Crystal & Space group & System & Functional & QP gap E$_{g}$ (G0W0/r2SCAN, with spin-orbit interaction) [eV] & CBM exchange splitting Δ$_{ex}$ (G₀W₀/r²SCAN + SOC) [eV] & E(lowest empty d) − E$_{CBM}$ (G₀W₀/r²SCAN + SOC) [eV] \\
\hline
pseudobrookite Fe$_{2}$TiO$_{5}$ & - & start: r²SCAN & spin-polarised G0W0 from r²SCAN (with PBEsol+U's spin-orbit coupling added) & 2.84 & 0.00 & 0.00 \\
MgFeGaO$_{4}$ & Imma & start: r²SCAN & spin-polarised G0W0 from r²SCAN (with r²SCAN+U's spin-orbit coupling added) & 3.34 & 0.00 & 0.00 \\
delafossite CuCrO$_{2}$ & - & start: r²SCAN & spin-polarised G0W0 from r²SCAN (with PBEsol+U's spin-orbit coupling added) & 2.66 & 0.00 & 0.00 \\